Crystal	Functional	Remark	log10(k_f/s⁻¹) at 200 °C	log10(k_f/s⁻¹) at 300 °C	log10(k_f/s⁻¹) at 400 °C	log10(k_rev/s⁻¹) at 300 °C, per site at unit coverages
decomposition of surface-bound CH2NHC to surface-bound CHNHC and hydrogen adatom on Ru(10-11)	harmonic transition-state theory on optB88-vdW//rev-vdW-DF2	the same calculation in rev-vdW-DF2 missed its lab check on barriers	9.1	9.8	10.3	7.2